Q: What does r²SCAN give for SrY4Ag5 (P4/mmm)?
A: The unscreened Drude plasma energy is 4.25 eV, the lowest of the three principal unscreened plasma energies is 3.22 eV, the first (lowest) plasmon energy is 11.17 eV, the plasmonic quality factor −ε1/ε2 at 633 nm is 0.67, the total solar absorptance of an opaque surface is 38 % and the daylight transmittance of a 10 nm film is 56 %.

Task: estimate the r²SCAN result for tetragonal La2WC2 (P42/mnm).
Answer: unscreened Drude plasma energy 2.59 eV, lowest of the three principal unscreened plasma energies 1.18 eV, first (lowest) plasmon energy 14.29 eV, total solar absorptance of an opaque surface 47 %, daylight transmittance of a 10 nm film 26 % and spectral extent of optical hyperbolicity 0.00 eV

Q: What does r²SCAN give for rhombohedral Li8InO6 (R-3)?
A: The unscreened Drude plasma energy is 1.34 eV, the first (lowest) plasmon energy is 1.48 eV, the optical transparency window width ΔE above the plasmon is 1.05 eV, the total solar absorptance of an opaque surface is 80 %, the daylight transmittance of a 10 nm film is 94 % and the spectral extent of optical hyperbolicity is 0.00 eV.

Task: estimate the r²SCAN result for La2NiPtC (P4/mmm).
Answer: unscreened Drude plasma energy 4.22 eV, lowest of the three principal unscreened plasma energies 3.63 eV, first (lowest) plasmon energy 7.63 eV, total solar absorptance of an opaque surface 48 %, daylight transmittance of a 10 nm film 31 % and spectral extent of optical hyperbolicity 0.00 eV